Calculated properties

Task: estimate the r²SCAN result for hexagonal ScFeGe (P-62m).
Answer: modulus of rigidity (G) 73 GPa and E-modulus 181 GPa

Q: What does r²SCAN give for monoclinic Tb$_{2}$Fe$_{17}$C$_{2}$ (C2/m)?
A: The modulus of rigidity (G) is 82 GPa and the E-modulus is 207 GPa.

Q: What does r²SCAN give for tetragonal CaPt$_{3}$B (P4mm)?
A: The modulus of rigidity (G) is 42 GPa and the E-modulus is 117 GPa.

Q: What does r²SCAN give for TlSb (P63mc)?
A: The modulus of rigidity (G) is 17 GPa and the E-modulus is 43 GPa.